Calculated properties

Compound & Method & Result \\
\hline
B for Si in plane 4 (site 2, with 2 Ge and 2 Si as neighbours) at a contact of amorphous Ti0.62(Si,Ge)0.38 on Si0.5Ge0.5, sample 1 & r²SCAN (our DFT code, on VASP's structure) & segregation energy relative to the bulk -0.11 eV; electron injection barrier shift 0.680 eV \\
interstitial Sn in the amorphous film of an a-Ti$_{0.50}$Si$_{0.50}$/Si contact (site 2, 3 Ti and 6 Si neighbors, sample 1) & HSE06+SOC & segregation energy relative to the bulk 1.27 eV; electron injection barrier shift 0.063 eV \\
substitutional Se on Ge site 8 of plane 5, with 1 Ge and 3 Si nearest neighbors, in wide sample 3 of an amorphous Ti$_{0.50}$(Si,Ge)0.50 contact to Si$_{0.5}$Ge$_{0.5}$ & r²SCAN (VASP, unrelaxed) & segregation energy relative to the bulk -0.68 eV; electron injection barrier shift -0.609 eV \\
Al-on-Ge defect in atomic layer 5 (site 3, next to 1 Ge and 3 Si atoms) of the Si$_{0.5}$Ge$_{0.5}$/amorphous Ti$_{0.50}$(Si,Ge)0.50 junction, sample 13 & r²SCAN (VASP, relaxed, k points: 4) & segregation energy relative to the bulk -0.07 eV; electron injection barrier shift 0.624 eV; volume expansion caused by the dopant -0.809 Å^3 \\
S for Ge in the film (site 6, with 7 Ti and 2 Si as neighbours) at a contact of amorphous Ti0.62(Si,Ge)0.38 on Si0.5Ge0.5, sample 4 & r²SCAN (VASP, unrelaxed, k points: 2) & segregation energy relative to the bulk -2.48 eV; electron injection barrier shift -0.024 eV \\
sample 3 of the contact of amorphous Ti$_{0.50}$Si$_{0.50}$ on silicon with Si replaced by As at plane 4, site 1 (4 Si neighbours) & HSE06+SOC & segregation energy relative to the bulk -0.15 eV; electron injection barrier shift -0.391 eV \\
sample 8 of the contact of amorphous Ti$_{0.50}$Si$_{0.50}$ on silicon with Si replaced by Ga at plane 5, site 3 (4 Si neighbours) & HSE06+SOC & segregation energy relative to the bulk -0.4 eV; electron injection barrier shift 1.24 eV \\
B for Si in plane 2 (site 2, with 4 Si as neighbours) at a contact of amorphous Ti0.50Si0.50 on Si, sample 10 & HSE06+SOC & segregation energy relative to the bulk -0.71 eV; electron injection barrier shift 0.410 eV \\
P_Ge at the a-Ti$_{0.50}$(Si,Ge)0.50/Si$_{0.5}$Ge$_{0.5}$ interface (wide sample 2, plane 1, site 7, neighbors: 3 Ti, 1 Ge, 2 Si) & HSE06 (VASP, unrelaxed) & segregation energy relative to the bulk -0.97 eV; electron injection barrier shift -0.073 eV \\
Si-site As at the junction of amorphous Ti$_{0.33}$(Si,Ge)0.67 with Si$_{0.5}$Ge$_{0.5}$ (sample no. 2, layer 1, site no. 1, local environment: 2 Ge, 2 Si) & HSE06+SOC & segregation energy relative to the bulk -1.07 eV; electron injection barrier shift -0.259 eV \\
P for Si in the film (site 3, with 3 Y and 3 Si as neighbours) at a contact of amorphous Y0.33Si0.67 on Si, sample 4 & r²SCAN (VASP, relaxed, k points: 4) & segregation energy relative to the bulk -1.11 eV; electron injection barrier shift 0.071 eV; volume expansion caused by the dopant 2.04 Å^3 \\
Si-site Ga at the junction of amorphous Ti$_{0.50}$(Si,Ge)0.50 with Si$_{0.5}$Ge$_{0.5}$ (sample no. 14, layer 4, site no. 1, local environment: 2 Ge, 2 Si) & r²SCAN (VASP, unrelaxed, k points: 4) & segregation energy relative to the bulk -0.22 eV; electron injection barrier shift 0.634 eV \\